Mn5FeCo4 in P4/mmm
functional: r²SCAN
remark: doubtful
energy of formation: -0.08 eV per atom

GeMn₃ in Pm-3n, #223
functional: TM
remark: doubtful
energy of formation: -0.09 eV per atom

Ca₂MgSTe₂ in Immm, #71
functional: HSE
energy of formation: -1.64 eV per atom

AlGaTe₅ in Cmc2₁, #36
functional: r2SCAN+rVV10
energy of formation: -0.33 eV per atom

AgAu₃C₄N₄S₄ in P1, #1
functional: r²SCAN
remark: doubtful
energy of formation: 0.21 eV per atom

MoRuIrO6 in P3m1
functional: HSE
remark: doubtful: it includes the strain energy of another functional's geometry
energy of formation: -0.98 eV per atom

C₃GeSi₃Sn in Amm2, #38
functional: optPBE-vdW
remark: doubtful: it includes the strain energy of another functional's geometry
energy of formation: 0.26 eV per atom

BiKSTe in R3m, #160
functional: GGA-PBEsol
energy of formation: -0.71 eV per atom

Co₃Ni₅Ru₂ in P3m1, #156
functional: GGA-PBEsol
energy of formation: 0.10 eV per atom

Gd2S3-type O₃Y₂ in Pnma, #62
functional: HSE
energy of formation: -3.61 eV per atom
measured: O3Y2 (C-type (bcc), Ia-3): formation enthalpy -1906 kJ/mol (298.15 K)

AgCa₂ScTe₄ in P2/m, #10
functional: PET-OMAD-S (machine-learned potential)
energy of formation: -1.14 eV per atom

Hf₃Se₅Te₃Zr in Cm, #8
functional: optPBE-vdW
energy of formation: -1.17 eV per atom

Pt4NiPd3Ge4 in I-42m
functional: GGA-PBEsol
energy of formation: -0.41 eV per atom

Cr₂MnV in I4/mmm, #139
functional: r2SCAN-L
remark: doubtful: it includes the strain energy of another functional's geometry
energy of formation: -0.05 eV per atom

BHfIr₆Zr in F-43m, #216
functional: LDA
remark: doubtful: it includes the strain energy of another functional's geometry
energy of formation: -0.88 eV per atom

Ga₂Te₅ in I4/m, #87
functional: HSE
energy of formation: -0.31 eV per atom